Simulation summary

| Crystal | Space group | System | Method | Remark | Result |
|---|---|---|---|---|---|
| Mn2Fe2CoNi3 | P4mm | at 5 GPa | WC | doubtful | spin polarization near EF 16.98 % |
| Ca2TiVO6 | P4/mmm | - | GGA-PBEsol | - | spin polarization near EF 38.76 % |
| cubic BaRuO3 | - | uniaxially strained by +1% along [111] | GGA-PBEsol | - | spin polarization near EF 3.53 %; energy difference ΔE with respect to the unstrained lattice 1.007 meV atom⁻¹; σ (uniaxial, tension positive) 2.312 GPa |
| VGe3 | Pm-3n | -0.75% uniaxial strain along [111] | GGA-PBEsol | doubtful | spin polarization near EF -39.74 % |
| Ir1 S4 V1 | #14 | pressure: 5 GPa | GGA-PBE | - | spin polarization near EF 2.63 %; largest atomic spin magnetic moment 1.512 μB |
| Co1 Mn1 Ni1 Pd1 | #47 | (100) biaxial strain, ε = -3% | GGA-PBE | doubtful | spin polarization near EF -41.88 % |
| N1 Si1 Ti1 | #31 | - | GGA-PBEsol | - | spin polarization near EF -13.46 %; largest atomic spin magnetic moment 0.397 μB; polarization-averaged intraband plasma energy 2.670 eV; ρ0λ averaged over transport directions 16.04 10⁻¹⁶ Ω m² |
| Pb2RuSnO6 | P4/mmm | - | GGA-PBE | doubtful | spin polarization near EF -7.60 %; largest atomic spin magnetic moment 1.054 μB |
| Ag6MnO4 | P63mc | - | GGA-PBE | - | spin polarization near EF -1.73 %; largest atomic spin magnetic moment 1.589 μB |
| C4 Ti3 V3 | #156 | - | DFT-LDA | - | spin polarization near EF 14.83 % |
| Pd2 Pr1 Sb2 | #139 | - | GGA-PBE | - | spin polarization near EF 80.32 %; largest atomic spin magnetic moment 2.300 μB |
| As4 Fe3 Mg3 | #215 | - | GGA-PBE | not the ground state | spin polarization near EF -44.69 %; largest atomic spin magnetic moment 1.603 μB |
| Fe3 N1 Rh1 | #221 | - | GGA-PBEsol | - | spin polarization near EF -15.49 %; arithmetic mean of the Voigt and Reuss shear moduli 100.6 GPa; Young's modulus E in the Hill approximation 258.8 GPa; elastic constant C44 87.68 GPa; largest atomic spin magnetic moment 2.373 μB; transverse elastic wave velocity in the polycrystal 3.385 km/s |
| O4 Ti1 V1 | #7 | - | r²SCAN | - | spin polarization near EF 99.39 %; largest atomic spin magnetic moment 1.012 μB |
| EuSnN2 | P3m1 | - | r²SCAN | doubtful | spin polarization near EF 83.51 % |
| Heusler TiCo2Sn | Fm-3m | at 1.5 GPa | GGA-PBE | doubtful: the average over energy may be far from the value at the Fermi level itself, and can even change the other way | spin polarization near EF 74.89 % |
| Sr2RuTiO6 | P4/mmm | at 8 GPa | r²SCAN | doubtful | spin polarization near EF -81.74 %; largest atomic spin magnetic moment 1.409 μB |
| Se2 V1 | - | sheet | r²SCAN | - | spin polarization near EF 76.48 % |
| Fe3 Ni5 Pt4 | #38 | (010) biaxial strain, ε = +4.5% | GGA-PBEsol | - | spin polarization near EF -51.38 %; largest atomic spin magnetic moment 3.073 μB; energy difference ΔE with respect to the unstrained lattice 56.92 meV atom⁻¹; half-trace of the in-plane stress tensor (compression negative) 15.80 GPa |
| Ba2Mn3As2O2 | I-4m2 | - | revPBE | doubtful | spin polarization near EF -49.68 % |
| Fe1 La1 Na1 O6 Ta1 | #216 | pressure: 6 GPa | GGA-PBEsol | doubtful | spin polarization near EF -100 %; largest atomic spin magnetic moment 0.902 μB |
| Ni1 Ru2 Si4 V1 | #6 | using the HfRu2NiSi4 cell parameters | r²SCAN | - | spin polarization near EF 22.28 %; largest atomic spin magnetic moment 1.574 μB |
| CrTa3N4 | R-3m | - | GGA-PBE | - | spin polarization near EF 2.09 %; largest atomic spin magnetic moment 2.290 μB |
| spinel ZnFe2O4 | Fd-3m | spins ferromagnetic | WC | - | spin polarization near EF -4.78 % |
| α-Fe | - | (111) biaxial strain, ε = +4.5% | GGA-PBEsol | doubtful | spin polarization near EF 35.04 %; energy difference ΔE with respect to the unstrained lattice 50.75 meV atom⁻¹ |
| HfVO4 | P21/c | - | WC | - | spin polarization near EF 98.09 %; largest atomic spin magnetic moment 0.967 μB |
| L12 Ni3Pd | - | - | r²SCAN | - | spin polarization near EF -82.67 %; largest atomic spin magnetic moment 0.800 μB |
| Co8 Ge3 Si1 | #187 | - | GGA-PBE | - | spin polarization near EF -1.16 %; largest atomic spin magnetic moment 0.062 μB |
| Ba1 Bi4 Ca1 Mn2 | #99 | (100) biaxial strain, ε = +1% | GGA-PBEsol | not the ground state | spin polarization near EF -17.59 %; largest atomic spin magnetic moment 3.667 μB; energy difference ΔE with respect to the unstrained lattice 1.022 meV atom⁻¹; half-trace of the in-plane stress tensor (compression negative) 0.627 GPa |
| Fe3 Li2 O8 Te1 | #186 | - | GGA-PBE | - | spin polarization near EF -35.03 %; largest atomic spin magnetic moment 3.745 μB |
| Fe3 Ge1 Na3 O8 | #10 | - | GGA-PBEsol | - | spin polarization near EF 0.07 % |
| Co3 Li4 Mn1 O8 | #166 | under biaxial strain of -3% in the (0001) plane, other dimensions fixed | GGA-PBE | doubtful: the average over energy may be far from the value at the Fermi level itself, and can even change the other way | spin polarization near EF -75.59 % |